Computed values

orthorhombic ordered Sn0.5Si0.5O2 [Cmmm], +2% isotropic strain within the (001) plane; SCAN; calculated smallest direct gap 2.525 eV